DFT results

HSE06 hybrid DFT gives orthorhombic Fe3 Ge2 Mn1 Ni2 (#69) a computed band gap Eg of 0.00 eV.
HSE06 hybrid DFT gives tetragonal ordered Ba0.5Sr0.5Te (#123) (-1% axial strain in the [001] direction) a computed band gap Eg of 2.37 eV.
HSE06 hybrid DFT predicts that CdAl4As4Te (R3m) has a computed band gap Eg of 1.43 eV.
r2SCAN meta-GGA predicts that cubic Cu1 Mg2 Sc1 (#216) (lattice parameters set to Mg2ScPd values) has a computed band gap Eg of 0.00 eV.
HSE06+D3(BJ) predicts that hexagonal Mo2 Pt1 S8 Sn1 (#187) has a computed band gap Eg of 0.00 eV.
r²SCAN0 predicts that PbMgSeTe (R3m) has a computed band gap Eg of 1.73 eV.
vdW-DF-C09 gives Ti2RuAl3 (P3m1) a computed band gap Eg of 0.00 eV.
HSE06 hybrid DFT gives orthorhombic ordered In0.6Al0.4P0.8Sb0.2 (#44) a computed band gap Eg of 1.14 eV.
WC gives tetragonal ordered Mg0.5Zn0.5Ti (#99) a computed band gap Eg of 0.00 eV.
MS2 gives tetragonal Cu1 In1 Si1 Te4 (#82) a computed band gap Eg of 1.21 eV.
GGA-PBEsol gives hexagonal Sc1 Ta3 Zr2 (#189) a computed band gap Eg of 0.00 eV.
HSE06 hybrid DFT predicts that trigonal Fe1 V2 (#164) (at 2.5 GPa) has a computed band gap Eg of 0.00 eV.